Simulation summary

Formula  Symmetry  System  Functional  Remark  Result
monoclinic HfO₂  -  complex formed by a Sn dopant on a Hf site and an Al dopant on a Hf site, charge 0, spin 1/2, about C1 symmetry, nucleus: Al with 6 O at 1.85 to 2.11 Å, part of the defect, 2.11 Å from the atom with the most spin  hybrid DFT (HSE06)  a lower, rearranged state exists  ²⁷Al C_Q 6.47 MHz; asymmetry of the EFG tensor 0.48; Voronoi atomic spin population ρ -0.007 electrons; atomic s spin population ρ_s (PAW sphere) -0.002 electrons; net p-electron spin within the atom's projector augmented-wave sphere -0.003 electrons; d-projected spin magnetization within the atom's PAW sphere -0.001 electrons
cubic GaSb  F4̄3m  under a constant hydrostatic pressure of 4 GPa, in tension along [111], other stresses relaxed, stress and strain counted from the hydrostatic state  DFT (r2SCAN)  -  bond distance r_Ga–Sb (bond with the largest elongation, ε_tensile = 0%) 2.600 Å; bond distance r_Ga–Sb (bond with the largest elongation, ε_tensile = 1%) 2.613 Å; bond distance r_Ga–Sb (bond with the largest elongation, ε_tensile = 2.5%) 2.632 Å; bond distance r_Ga–Sb (bond with the largest elongation, ε_tensile = 5%) 2.671 Å; bond distance r_Ga–Sb (bond with the largest elongation, ε_tensile = 7.5%) 2.716 Å; bond distance r_Ga–Sb (bond with the largest elongation, ε_tensile = 10%) 2.765 Å
a-InGaZnO₄ at a low density of 4.75 g/cm³  -  O atom (bonded to 1 In, 1 Ga and 1 Zn; 2.72 Å from the defect) at interstitial H (charge +1; as a hydroxyl; nearest metals Ga at 2.4 Å, Zn at 2.6 Å, In at 2.7 Å, Ga at 3.2 Å and Zn at 3.3 Å)  HSE06 on r2SCAN geometries  such values missed their lab check; a learned potential made the glass; includes a lasting rearrangement of the glass  ¹⁷O quadrupole coupling constant (C_Q) 5.33 MHz
orthorhombic Si₂N₂O  Cmc2₁  Cu dopant on a Si site, net spin 2 μB at charge -1 and 1 μB at charge -2  HISS  such barriers missed their lab check, and real ones can be far lower  classical h⁺ capture barrier (CCD curve crossing, q_initial = -2) 1.66 eV; Marcus barrier for hole capture in charge state -2 1.42 eV
amorphous 10:1:1 indium-gallium-zinc oxide  -  H atom (of a hydroxyl; nearest O at 0.968 and 2.60 Å; its O has Zn at 2.05 Å (which has 5 O), In at 2.26 Å (6 O), In at 2.27 Å (6 O)) at interstitial H (charge +1; as a hydroxyl; nearest metals Zn at 2.5 Å, In at 2.7 Å, In at 2.8 Å, In at 2.8 Å and In at 3.4 Å)  LAK on r2SCAN geometries  such values missed their lab check, which had only other elements; a learned potential made the glass  nuclear quadrupole coupling constant C_Q of ²H 0.299 MHz; asymmetry η_Q of the quadrupole coupling tensor 0.03
the reaction Ru(Me-amd)2(CO)2* → Ru(CH3NC(CH3)NCH2)(Me-amd)(CO)2* + H* on Ru(0001) precovered with 12.6 Si per nm²  -  1.59 nm² cell, Me-amd: N,N'-dimethylacetamidinate  optB88-vdW//rev-vdW-DF2  the same calculation in rev-vdW-DF2 missed its lab check on clean surfaces' barriers; the surface itself rearranges; an adsorbed state may be short-lived; the layer has a lower arrangement that the search missed; the search may have missed a lower arrangement of the layer  E_TS − E_IS, with the adsorbed reactant as initial state 0.60 eV
bare bixbyite In2O3(111)  -  C atom (bonded to 2 H, O and C) of intact adsorbed EtOH, coverage 0.56 per nm²  PBEsol ΔSCF on r2SCAN+rVV10 geometries  -  C 1s core-level binding energy (CLBE, from the surface's pre-adsorption vacuum level, aligned to one measured peak) 292.02 eV
cubic Pt  Fm3̄m  Ar in an interstitial position, most stable site, Ar takes a site of Pt and pushes that atom out, Ar next to 13 Pt, host Pt displaced off the lattice sites  DFT (r2SCAN)  run without spin, though r2SCAN would give the crystal moments; rough, from a coarse k-mesh  Ω_rel 39.1 Å³
amorphous InGaO_x (In/Ga = 1/5)  -  O atom (bonded to 3 Ga; 3.18 Å from the defect) at interstitial H (charge -1; as H on metal; nearest metals Ga at 1.5 Å, Ga at 3.0 Å, Ga at 3.0 Å, Ga at 3.2 Å and Ga at 3.3 Å)  LAK on r2SCAN geometries  such values missed their lab check; a learned potential made the glass; usually not the lowest form at this charge  ¹⁷O quadrupole coupling constant (C_Q) 4.57 MHz
β-Si₃N₄  -  complex formed by a N vacancy and a B dopant on a Si site, on the N site with 3 Si neighbours at a mean 1.73 Å, net spin 0 μB at charge 0 and 1 μB at charge -1  DD-r2SCAN  one charge is never the lowest (negative U); such values missed their lab check  PL FWHM (0 K, electron capture, initial charge 0) 0.53 eV; emission FWHM at 0 K for hole capture in charge state -1 0.56 eV
GaN  P63mc  B on Ga's site at the threading edge (a-type) dislocation, Burgers vector 1/3⟨11-20⟩, line along [0001], glide plane (1-100), core structure: 5/7 ring, one defect per 10.4 Å of line  HSE06 on r2SCAN geometries  not checked against measurements  stable q (core site, E_F 51% of the way from VBM to CBM) 0.00 e; equilibrium charge state q in the bulk for E_F = E_VBM + 51% of E_g 0.00 e
initially bare Cu(111), then modified (added Cl: 9.1 per nm²)  -  recoil ejection of CuCl from the surface, kick along the outward normal to the group CuCl as a whole with ligands that it shared with its neighbours, which has 9 Cu-Cu, 2 Cu-Cl and 2 Cl-Cu bonds to the surface and whose Cu lies 1.60 Å below the highest atom, 0.66 nm² cell at 0 K, one trajectory after a recoil of 5.297 eV  r2SCAN molecular dynamics  -  maximum magnitude of the restoring force acting on the outgoing CuCl 2.10 eV/Å; height gain of the CuCl at peak restoring force 0.690 Å; emission angle θ with respect to the surface normal as the CuCl comes clear 25 degrees; in-plane COM kinetic energy of the outgoing CuCl as it escapes the surface 0.07 eV; KE_rot + KE_vib of CuCl as it clears the surface 0.41 eV; E_k(slab) when the CuCl gets clear of the surface 1.02 eV